LDA predicts that Ca-substituted polar orthorhombic ZrO₂ with Ca on 3.12% of cation sites and 1.56% of the O sites vacant to compensate it (biaxially strained (-2%) (001) film, one Zr₃₁CaO₆₃ special quasi-random supercell, monodomain state, direction 1 the long axis and direction 3 the polar axis, with P measured from fluorite) (remark: not checked against measurements; functionals disagree widely) has a 33 component of the piezoelectric stress tensor e of -1.09 C/m².

r²SCAN+rVV10 gives wurtzite AlN co-doped with Mg (8.33% of cation sites) and Ti (8.33% of cation sites) ((0001) layer biaxially strained by 0%, one quasi-random Al₄₀Mg₄Ti₄N₄₈ structure, one polar domain) (remark: not checked against measurements) a 33 component of the piezoelectric stress tensor e of 1.83 C/m², a 31 component of the piezoelectric stress tensor e of -0.60 C/m², a 15 component of the piezoelectric stress tensor e of -0.27 C/m² and a piezoelectric modulus e31,f of a laterally clamped film of -1.28 C/m².

r²SCAN+rVV10 gives In,Ta-codoped polar orthorhombic ZrO₂ (Pca2₁) with 3.12% In and 3.12% Ta on the cation sites (σ = 0, Zr₃₀InTaO₆₄ SQS (one configuration), monodomain, direction 1 = longest axis, direction 3 = +P defined from the fluorite structure) (remark: not checked against measurements) a 33 component of the piezoelectric stress tensor e of -1.67 C/m², a 31 component of the piezoelectric stress tensor e of -1.84 C/m², a 32 component of the piezoelectric stress tensor e of -1.90 C/m², a 15 component of the piezoelectric stress tensor e of -0.27 C/m² and a 24 component of the piezoelectric stress tensor e of 0.72 C/m².

r²SCAN+rVV10 gives wurtzite AlN co-doped with Be (25% of cation sites) and Sn (25% of cation sites) (zero pressure, one Al₂₄Be₁₂Sn₁₂N₄₈ SQS, single-domain state) (remark: not checked against measurements) a 33 component of the piezoelectric stress tensor e of 1.62 C/m², a 31 component of the piezoelectric stress tensor e of -0.55 C/m², a 15 component of the piezoelectric stress tensor e of -0.23 C/m² and a piezoelectric modulus e31,f of a laterally clamped film of -1.08 C/m².

HSE06 gives wurtzite Al₀.₆₇Sc₀.₃₃N containing 16.7 at.% indium relative to total cations (zero pressure, one Al₂₄Sc₁₆In₈N₄₈ SQS, single-domain state) (remark: not checked against measurements) a 33 component of the piezoelectric stress tensor e of 2.21 C/m², a 31 component of the piezoelectric stress tensor e of -0.67 C/m², a 15 component of the piezoelectric stress tensor e of -0.26 C/m² and a piezoelectric modulus e31,f of a laterally clamped film of -2.00 C/m².

r²SCAN+rVV10 gives Y-substituted polar orthorhombic Hf₀.₅Zr₀.₅O₂ with Y on 12.5% of cation sites and 3.12% of the O sites vacant to compensate it (σ = 0, Hf₁₄Zr₁₄Y₄O₆₂ SQS (one configuration), monodomain, direction 1 = longest axis, direction 3 = +P defined from the fluorite structure) (remark: not checked against measurements; functionals disagree widely) a 33 component of the piezoelectric stress tensor e of -0.70 C/m².

HSE06 predicts that wurtzite GaN co-doped with Zn (16.7% of cation sites) and Ge (16.7% of cation sites) (zero pressure, one Ga₃₂Zn₈Ge₈N₄₈ SQS, single-domain state) (remark: not checked against measurements) has a 33 component of the piezoelectric stress tensor e of 0.68 C/m², a 31 component of the piezoelectric stress tensor e of -0.39 C/m², a 15 component of the piezoelectric stress tensor e of -0.27 C/m² and a piezoelectric modulus e31,f of a laterally clamped film of -0.56 C/m².

PBEsol gives Gd,Ta-codoped polar orthorhombic ZrO₂ (Pca2₁) with 12.5% Gd and 12.5% Ta on the cation sites (σ = 0, Zr₂₄Gd₄Ta₄O₆₄ SQS (one configuration), monodomain, direction 1 = longest axis, direction 3 = +P defined from the fluorite structure) (remark: not checked against measurements) a 33 component of the piezoelectric stress tensor e of -1.88 C/m², a 31 component of the piezoelectric stress tensor e of -1.93 C/m², a 32 component of the piezoelectric stress tensor e of -1.84 C/m², a 15 component of the piezoelectric stress tensor e of -0.29 C/m² and a 24 component of the piezoelectric stress tensor e of 0.83 C/m².

HSE06 predicts that Hf₀.₅Zr₀.₅O₂ in the polar orthorhombic Pca2_1 structure doped with Ge at 6.25% of cation sites and containing uncompensated O vacancies at 3.12% of O sites (σ = 0, Hf₁₅Zr₁₅Ge₂O₆₂ SQS (one configuration), monodomain, direction 1 = longest axis, direction 3 = +P defined from the fluorite structure) (remark: not checked against measurements; functionals disagree widely) has a 33 component of the piezoelectric stress tensor e of -1.33 C/m².

r²SCAN+rVV10 gives Sr-substituted polar orthorhombic HfO₂ with Sr on 3.12% of cation sites and 1.56% of the O sites vacant to compensate it (biaxially strained (-2%) (111) film, one Hf₃₁SrO₆₃ special quasi-random supercell, monodomain state, direction 1 the long axis and direction 3 the polar axis, with P measured from fluorite) (remark: not checked against measurements) a 33 component of the piezoelectric stress tensor e of -1.85 C/m², a 31 component of the piezoelectric stress tensor e of -1.20 C/m², a 32 component of the piezoelectric stress tensor e of -1.70 C/m², a 15 component of the piezoelectric stress tensor e of -0.14 C/m² and a 24 component of the piezoelectric stress tensor e of 0.60 C/m².

LDA predicts that Sr-substituted polar orthorhombic HfO₂ with Sr on 6.25% of cation sites and 3.12% of the O sites vacant to compensate it (σ = 0, Hf₃₀Sr₂O₆₂ SQS (one configuration), monodomain, direction 1 = longest axis, direction 3 = +P defined from the fluorite structure) (remark: not checked against measurements) has a 33 component of the piezoelectric stress tensor e of -1.47 C/m², a 31 component of the piezoelectric stress tensor e of -1.03 C/m², a 32 component of the piezoelectric stress tensor e of -1.55 C/m², a 15 component of the piezoelectric stress tensor e of -0.17 C/m² and a 24 component of the piezoelectric stress tensor e of 0.54 C/m².

HSE06 gives Ti-doped polar orthorhombic ZrO₂ (Pca2₁) with Ti on 3.12% of cation sites (σ = 0, Zr₃₁TiO₆₄ SQS (one configuration), monodomain, direction 1 = longest axis, direction 3 = +P defined from the fluorite structure) (remark: not checked against measurements) a 33 component of the piezoelectric stress tensor e of -1.60 C/m², a 31 component of the piezoelectric stress tensor e of -2.52 C/m², a 32 component of the piezoelectric stress tensor e of -2.06 C/m², a 15 component of the piezoelectric stress tensor e of -0.43 C/m² and a 24 component of the piezoelectric stress tensor e of 0.61 C/m².

r²SCAN+rVV10 predicts that polar orthorhombic (Pca21) ZrO2 with Yb on 18.8% of the cation sites and compensating vacancies on 4.69% of the O sites (stress-free, one quasi-random Zr26Yb6O61 cell, single domain, axis 1 the long one and 3 along the polarization as counted from fluorite) (remark: not checked against measurements; the polar phase is strongly distorted; functionals disagree widely) has a 33 component of the piezoelectric stress tensor e of -0.09 C/m².

PBEsol predicts that Hf₀.₅Zr₀.₅O₂ in the polar orthorhombic Pca2_1 structure doped with Si at 6.25% of cation sites and containing uncompensated O vacancies at 3.12% of O sites (σ = 0, Hf₁₅Zr₁₅Si₂O₆₂ SQS (one configuration), monodomain, direction 1 = longest axis, direction 3 = +P defined from the fluorite structure) (remark: not checked against measurements; the polar phase is strongly distorted; functionals disagree widely) has a 33 component of the piezoelectric stress tensor e of -1.39 C/m².

r²SCAN predicts that wurtzite BeO with Mg on 25% of the cation sites (stress-free, one quasi-random Be36Mg12O48 cell, single domain) (remark: not checked against measurements) has a 33 component of the piezoelectric stress tensor e of 1.28 C/m², a 31 component of the piezoelectric stress tensor e of -0.54 C/m², a 15 component of the piezoelectric stress tensor e of -0.18 C/m² and a piezoelectric modulus e31,f of a laterally clamped film of -1.02 C/m².

LDA predicts that La-substituted polar orthorhombic ZrO₂ with La on 6.25% of cation sites and 1.56% of the O sites vacant to compensate it (biaxially strained (+1%) (111) film, one Zr₃₀La₂O₆₃ special quasi-random supercell, monodomain state, direction 1 the long axis and direction 3 the polar axis, with P measured from fluorite) (remark: not checked against measurements) has a 33 component of the piezoelectric stress tensor e of -1.64 C/m², a 31 component of the piezoelectric stress tensor e of -1.30 C/m², a 32 component of the piezoelectric stress tensor e of -1.75 C/m², a 15 component of the piezoelectric stress tensor e of -0.18 C/m² and a 24 component of the piezoelectric stress tensor e of 0.77 C/m².

r²SCAN predicts that Zn-substituted polar orthorhombic ZrO₂ with Zn on 3.12% of cation sites and 1.56% of the O sites vacant to compensate it (biaxially strained (+2%) (111) film, one Zr₃₁ZnO₆₃ special quasi-random supercell, monodomain state, direction 1 the long axis and direction 3 the polar axis, with P measured from fluorite) (remark: not checked against measurements) has a 33 component of the piezoelectric stress tensor e of -1.26 C/m², a 31 component of the piezoelectric stress tensor e of -2.79 C/m², a 32 component of the piezoelectric stress tensor e of -2.13 C/m², a 15 component of the piezoelectric stress tensor e of -0.40 C/m² and a 24 component of the piezoelectric stress tensor e of 0.71 C/m².

LDA predicts that wurtzite AlN with Zn on 8.33% of the cation sites and Si on 8.33% of the cation sites ((0001) film at +3% biaxial strain, one quasi-random Al40Zn4Si4N48 cell, single domain) (remark: not checked against measurements) has a 33 component of the piezoelectric stress tensor e of 2.23 C/m², a 31 component of the piezoelectric stress tensor e of -0.47 C/m², a 15 component of the piezoelectric stress tensor e of -0.17 C/m² and a piezoelectric modulus e31,f of a laterally clamped film of -1.35 C/m².

LDA predicts that Ti-doped polar orthorhombic Hf₀.₅Zr₀.₅O₂ (Pca2₁) with Ti on 18.8% of cation sites (σ = 0, Hf₁₃Zr₁₃Ti₆O₆₄ SQS (one configuration), monodomain, direction 1 = longest axis, direction 3 = +P defined from the fluorite structure) (remark: not checked against measurements) has a 33 component of the piezoelectric stress tensor e of -1.91 C/m², a 31 component of the piezoelectric stress tensor e of -2.49 C/m², a 32 component of the piezoelectric stress tensor e of -2.12 C/m², a 15 component of the piezoelectric stress tensor e of -0.59 C/m² and a 24 component of the piezoelectric stress tensor e of 0.89 C/m².

LDA gives wurtzite AlN with In on 16.7% of the cation sites ((0001) film at -1% biaxial strain, one quasi-random Al40In8N48 cell, single domain) (remark: not checked against measurements) a 33 component of the piezoelectric stress tensor e of 1.29 C/m², a 31 component of the piezoelectric stress tensor e of -0.70 C/m², a 15 component of the piezoelectric stress tensor e of -0.46 C/m² and a piezoelectric modulus e31,f of a laterally clamped film of -1.08 C/m².

PBEsol predicts that wurtzite GaN containing 25 at.% scandium relative to total cations ((0001) layer biaxially strained by -1%, one quasi-random Ga₃₆Sc₁₂N₄₈ structure, one polar domain) (remark: not checked against measurements) has a 33 component of the piezoelectric stress tensor e of 1.19 C/m², a 31 component of the piezoelectric stress tensor e of -0.57 C/m², a 15 component of the piezoelectric stress tensor e of -0.32 C/m² and a piezoelectric modulus e31,f of a laterally clamped film of -1.08 C/m².

HSE06 predicts that In,Ta-codoped polar orthorhombic Hf₀.₅Zr₀.₅O₂ (Pca2₁) with 6.25% In and 6.25% Ta on the cation sites (σ = 0, Hf₁₄Zr₁₄In₂Ta₂O₆₄ SQS (one configuration), monodomain, direction 1 = longest axis, direction 3 = +P defined from the fluorite structure) (remark: not checked against measurements) has a 33 component of the piezoelectric stress tensor e of -1.43 C/m², a 31 component of the piezoelectric stress tensor e of -2.34 C/m², a 32 component of the piezoelectric stress tensor e of -1.60 C/m², a 15 component of the piezoelectric stress tensor e of -0.37 C/m² and a 24 component of the piezoelectric stress tensor e of 0.57 C/m².

PBEsol gives wurtzite AlN with Zn on 16.7% of the cation sites and Si on 16.7% of the cation sites ((0001) film at 0% biaxial strain, one quasi-random Al32Zn8Si8N48 cell, single domain) (remark: not checked against measurements) a 33 component of the piezoelectric stress tensor e of 1.26 C/m², a 31 component of the piezoelectric stress tensor e of -0.56 C/m², a 15 component of the piezoelectric stress tensor e of -0.34 C/m² and a piezoelectric modulus e31,f of a laterally clamped film of -0.93 C/m².

PBEsol predicts that Ce-doped polar orthorhombic Hf₀.₅Zr₀.₅O₂ (Pca2₁) with Ce on 6.25% of cation sites (biaxially strained (+2%) (001) film, one Hf₁₅Zr₁₅Ce₂O₆₄ special quasi-random supercell, monodomain state, direction 1 the long axis and direction 3 the polar axis, with P measured from fluorite) (remark: not checked against measurements) has a 33 component of the piezoelectric stress tensor e of -2.14 C/m², a 31 component of the piezoelectric stress tensor e of -2.81 C/m², a 32 component of the piezoelectric stress tensor e of -1.94 C/m², a 15 component of the piezoelectric stress tensor e of -0.52 C/m² and a 24 component of the piezoelectric stress tensor e of 0.54 C/m².